At the r²SCAN+rVV10 level, triclinic C₁₅H₁₃FN₂S [No. 2] shows a cell volume per atom of 9.6 Å³ per atom.
According to r²SCAN+rVV10, tetragonal KAcTe₄ [No. 125] has a main component Vzz of the EFG tensor at K of -0.139 ×10²¹ V/m², an EFG asymmetry (K) of 0.00, an absolute value of eQV_zz/h at the potassium nucleus of 0.202 MHz, a highest K NQR frequency of 0.101 MHz, a main component Vzz of the EFG tensor at Ac of 2.33 ×10²¹ V/m² and an EFG asymmetry (Ac) of 0.00.